## Zr2NbRu3Si3 (Amm2)
MS2 results
density of electronic states g(E) within roughly 0.2 eV on either side of the Fermi level: 0.581 states/eV per atom

## Ni5Zn2Al3 (P4/mmm), +2% biaxial strain in the (100) plane, other dimensions held
LDA results
density of electronic states g(E) within roughly 0.2 eV on either side of the Fermi level: 0.493 states/eV per atom

## BaNbO₆PbZr (F-43m)
GGA-PBE results
density of electronic states g(E) within roughly 0.2 eV on either side of the Fermi level: 0.297 states/eV per atom

## AgAlCoPt (F-43m)
r²SCAN results
remark: doubtful
density of electronic states g(E) within roughly 0.2 eV on either side of the Fermi level: 0.411 states/eV per atom
max. atomic spin moment ms: 1.804 μB

## BiNiRe (F-43m)
RPBE results
density of electronic states g(E) within roughly 0.2 eV on either side of the Fermi level: 0.885 states/eV per atom
mean Fermi velocity ⟨vF⟩: 3.349 10⁵ m/s
degree of spin polarisation around EF: -40.93 %
G_Hill: 23.23 GPa
VRH Young's modulus: 65.28 GPa
elastic stiffness constant C11: 167.9 GPa

## Cr₃Mn₃Pt₂ (P-6m2), lattice parameters set to Mo₃Mn₃Pt₂ values
GGA-PBEsol results
remark: doubtful
density of electronic states g(E) within roughly 0.2 eV on either side of the Fermi level: 1.101 states/eV per atom

## PtCu3 (C2/m)
GGA-PBE results
density of electronic states g(E) within roughly 0.2 eV on either side of the Fermi level: 0.361 states/eV per atom
mean Fermi velocity ⟨vF⟩: 6.772 10⁵ m/s

## Cu3Au-type HfIr₃
revPBE results
density of electronic states g(E) within roughly 0.2 eV on either side of the Fermi level: 0.717 states/eV per atom
mean Fermi velocity ⟨vF⟩: 4.813 10⁵ m/s

## In4GaBi5 (R3m), +2.25% biaxial strain in the (0001) plane, other dimensions held
GGA-PBE results
remark: doubtful
density of electronic states g(E) within roughly 0.2 eV on either side of the Fermi level: 0.152 states/eV per atom

## ordered MnSi₀.₅Ge₀.₅ (P2₁), sheared by +1.12% between the [100] and [010] axes
GGA-PBE results
density of electronic states g(E) within roughly 0.2 eV on either side of the Fermi level: 0.690 states/eV per atom
degree of spin polarisation around EF: -42.60 %
max. atomic spin moment ms: 1.132 μB
energy difference ΔE with respect to the unstrained lattice: 0.604 meV atom⁻¹
shear component of the stress tensor: 1.390 GPa

## Ag₃Ta (Pm-3m), ε_[111] = +3%, uniaxial
AM05 results
density of electronic states g(E) within roughly 0.2 eV on either side of the Fermi level: 1.817 states/eV per atom
stress along the uniaxial loading direction (positive for tension): 4.653 GPa

## AgAl (R-3m), +1.2% biaxial strain in the (0001) plane
GGA-PBEsol results
density of electronic states g(E) within roughly 0.2 eV on either side of the Fermi level: 0.337 states/eV per atom
mean Fermi velocity ⟨vF⟩: 10.09 10⁵ m/s
energy difference ΔE with respect to the unstrained lattice: 2.277 meV atom⁻¹
average in-plane stress (tensile positive): 2.011 GPa

## As₂In₂ScTa (F222)
LDA results
density of electronic states g(E) within roughly 0.2 eV on either side of the Fermi level: 0.466 states/eV per atom

## C₂InMgMn₆ (Fm-3m), opposite spins on successive (111) layers
MS2 results
remark: doubtful: the cell isn't fully relaxed
density of electronic states g(E) within roughly 0.2 eV on either side of the Fermi level: 0.742 states/eV per atom
degree of spin polarisation around EF: 1.58 %
max. atomic spin moment ms: 2.122 μB
ΔE vs. FM start: -1.38 meV per Mn atom

## Al₃Co (P4/mmm), ε_[100] = +2.4%, uniaxial
GGA-PBE results
density of electronic states g(E) within roughly 0.2 eV on either side of the Fermi level: 0.492 states/eV per atom
mean Fermi velocity ⟨vF⟩: 5.426 10⁵ m/s
energy difference ΔE with respect to the unstrained lattice: 4.473 meV atom⁻¹
stress along the uniaxial loading direction (positive for tension): 3.799 GPa

## NbSSe, sheet
GGA-PBEsol results
density of electronic states g(E) within roughly 0.2 eV on either side of the Fermi level: 0.890 states/eV per atom
mean 2D Young's modulus: 90.38 N/m